{"compound": "Ru2Ni2Cu", "space_group": "#164", "method": "PBEsol+DMFT", "largest lasting moment of a d shell in the paramagnet [μB]": 0.169, "largest instantaneous moment of a d shell [μB]": 1.565, "mass enhancement of the quasiparticles": 1.505}
{"compound": "Pb3CdS2Se2", "space_group": "R-3m", "system": "(11-20) surface, 8.3 Å film", "method": "HISS+SOC", "calculated smallest direct gap [eV]": 2.034}
{"compound": "KOsF6(11-20)", "space_group": "#148", "system": "thickness t = 3.8 Å", "method": "DFT-HSE06", "net magnetic moment [μB/atom]": 0.38}
{"compound": "Cu2CdSiSSe3", "space_group": "#8", "method": "DFT-PBEsol", "formation energy [eV/atom]": -0.41}
{"compound": "fergusonite LaNbO4", "space_group": "C2/c", "system": "Ge substituting for Nb, 1 in 4", "method": "DFT-PBEsol", "substitution energy [eV]": 5.94}
{"compound": "Eu2Zn4SiGe3", "space_group": "#38", "method": "DFT-HSE06", "density of states within about 0.4 eV of the Fermi level [states/eV per atom]": 0.237, "spin polarisation near the Fermi level [%]": 20.59, "largest spin moment on one atom [μB]": 6.969}
{"compound": "KRbNbBr2I4", "space_group": "#5", "method": "PET-OMAD-S (machine-learned potential)", "transverse speed of sound in a polycrystal [km/s]": 1.077, "elastic Debye temperature [K]": 108.6}
{"compound": "Ga2Al2AsSb3", "space_group": "#8", "system": "neutral native gallium interstitial (Ga(i)), cell size N_atoms = 48", "method": "DFT-r2SCAN", "largest shift of a host atom [Å]": 0.146}
{"compound": "RbLiZnO2", "space_group": "C2/m", "method": "DFT-HSE06", "shortest distance between two atoms [Å]": 1.918}
{"compound": "CdHg3Se3Te", "space_group": "#160", "system": "zinc dopant on a mercury site (Zn(Hg)), on 1 of 12 sublattice sites", "method": "BEEF-vdW", "calculated gap between filled and empty levels [eV]": 0.000}
{"compound": "LiCu2SbSe4", "space_group": "#121", "system": "lead dopant on an antimony site (Pb(Sb)), on 1 of 4 sublattice sites", "method": "DFT-HSE06", "substitution energy [eV]": 0.63}
{"compound": "TiNb2Mo3", "space_group": "#123", "method": "DFT-r2SCAN", "density of states within about 0.4 eV of the Fermi level [states/eV per atom]": 1.027}
{"compound": "PuNiC2(010)", "space_group": "#38", "system": "thickness t = 4.5 Å", "method": "vdW-DF-cx+SOC", "work function [eV]": 3.76}
{"compound": "Pb3Sn2Se5(11-20)", "space_group": "#166", "system": "thickness t = 6.4 Å", "method": "HSE12", "ionization energy [eV]": 4.38}
{"compound": "Ta4InC2As", "space_group": "#187", "system": "neutral arsenic vacancy (V(As)), supercell size: 32 atoms, reference: pure elements", "method": "DFT-PBEsol", "formation energy [eV]": 2.24}
{"compound": "Ta4GaC3", "space_group": "#194", "system": "nitrogen dopant on a carbon site (N(C)) (site 1 of 2), 5.56% N doping", "method": "r2SCAN+SOC", "density of states within about 0.4 eV of the Fermi level [states/eV per atom]": 0.299}
{"compound": "RuRhCr2P4", "space_group": "Pm", "method": "DFT-HSE06", "remark": "not the ground state; doubtful: the cell isn't fully relaxed", "calculated band gap [eV]": 0.00}
{"compound": "CaPd2SiP", "space_group": "#107", "system": "neutral silicon-on-palladium antisite defect (Si(Pd)), cell size N_atoms = 25", "method": "TM", "density of states within about 0.4 eV of the Fermi level [states/eV per atom]": 0.364}
{"compound": "Ti4Co3(0001)", "space_group": "#176", "system": "thickness t = 4.2 Å", "method": "DFT-r2SCAN", "mean distance to the nearest neighbour [Å]": 2.257, "distance between the film's outermost nuclei [Å]": 3.001, "shortest distance between two atoms [Å]": 2.218}
{"compound": "Fe4Co4Ni5", "space_group": "#87", "system": "neutral nickel vacancy (V(Ni)) (next to 4 Fe and 8 Ni), cell size N_atoms = 26", "method": "HSE12s", "density of states within about 0.4 eV of the Fermi level [states/eV per atom]": 0.185, "spin polarisation near the Fermi level [%]": 12.64, "net spin moment of the cell [μB]": 50.23, "largest spin moment on one atom [μB]": 3.376}
{"compound": "Sr4PbSe5", "space_group": "I4/m", "system": "(100) surface, 19.6 Å film", "method": "HISS+SOC", "calculated band gap [eV]": 2.17}
{"compound": "Rh4Co(110)", "space_group": "#87", "system": "thickness t = 8.3 Å", "method": "vdW-DF-C09", "remark": "doubtful: it includes the strain energy of another functional's geometry", "surface energy [J/m2]": 3.35}
{"compound": "Pd15AuIn4", "space_group": "#123", "system": "neutral palladium vacancy (V(Pd)) (site 5 of 6), cell size N_atoms = 40", "method": "r2SCAN+SOC", "density of states within about 0.4 eV of the Fermi level [states/eV per atom]": 0.739}
{"compound": "NbIrCu4", "space_group": "#216", "system": "palladium dopant on a copper site (Pd(Cu)), on 1 of 16 sublattice sites", "method": "DFT-HSE06", "density of states within about 0.4 eV of the Fermi level [states/eV per atom]": 0.276}
{"compound": "UCuSb2", "space_group": "#129", "method": "DFT-r2SCAN", "net magnetic moment [μB/atom]": 0.63}
{"compound": "Mo6AgSe8 Chevrel phase", "system": "neutral selenium vacancy (V(Se)) (next to 4 Mo), cell size N_atoms = 30", "method": "DFT-PBEsol", "density of states within about 0.4 eV of the Fermi level [states/eV per atom]": 0.593}
{"compound": "TaRuRhGa", "space_group": "I-4m2", "system": "(100) surface, 8.2 Å film", "method": "DFT-r2SCAN", "mean distance to the nearest neighbour [Å]": 2.613, "distance between the film's outermost nuclei [Å]": 6.540, "shortest distance between two atoms [Å]": 2.579}
{"compound": "FeNi2(10-10)", "space_group": "#189", "system": "thickness t = 11.7 Å", "method": "DFT-PBEsol", "work function [eV]": 4.92}
{"compound": "Ti5Rh3", "space_group": "P63/mcm", "method": "DFT-r2SCAN", "density of states within about 0.4 eV of the Fermi level [states/eV per atom]": 1.085}
{"compound": "Ni3InAl2", "system": "(110) film, about 8 Å thick (on the ordered crystal's own axes), with Ga for the outermost Al", "method": "DFT-PBEsol", "density of states within about 0.2 eV of the Fermi level [states/eV per atom]": 0.525}
{"compound": "Y3Sc2InN6", "space_group": "#25", "method": "SCAN", "hole mass (harmonic mean over directions) [m_e]": 0.432}
{"compound": "Ti2VGe2(100)", "space_group": "#127", "system": "thickness t = 13.1 Å", "method": "DFT-r2SCAN", "mean distance to the nearest neighbour [Å]": 2.553, "distance between the film's outermost nuclei [Å]": 12.04, "shortest distance between two atoms [Å]": 2.506}